Simulation summary

RuCoNiAl3 in P4mm, No. 99, biaxial ε∥ = -1%, (110) plane by HSE03 -> density of states within about 0.2 eV of the Fermi level 0.217 states/eV per atom, energy relative to the unstrained cell 3.269 meV/atom, mean in-plane stress, positive in tension -4.466 GPa
Au3AgNi2 in P4/mmm by AM05 (remark: doubtful: it includes the strain energy of another functional's geometry) -> energy of formation 0.06 eV/atom
PtAu in P4/nmm, No. 129 by HSE06 -> calculated band gap 0.00 eV; vs expt.: Au0.5Pt0.5 (alloy): band gap 0 eV (metallic, no gap)
Rh5Ni in P4/mmm, No. 123, ε_[001] = -2%, uniaxial by HSE06 -> volume 12.9 Å³/atom
cubic zinc peroxide, biaxial ε∥ = +0.5%, (110) plane by r2SCAN -> energy relative to the unstrained cell 0.410 meV/atom, mean in-plane stress, positive in tension 1.358 GPa
Ca3CoO6 in C2/m, No. 12 by r2SCAN+rVV10 -> net moment 0.30 μB/atom
Ti2WAl5 in Pmm2, No. 25 by r2SCAN -> energy of formation -0.30 eV/atom
MgCo2B2 in I4/mmm, No. 139 by PBEsol -> density of states within about 0.2 eV of the Fermi level 0.285 states/eV per atom, shear modulus (Hill average) 115.0 GPa, Young's modulus (Hill average) 288.9 GPa, elastic constant C11 317.9 GPa, elastic constant C12 156.7 GPa, elastic constant C13 126.5 GPa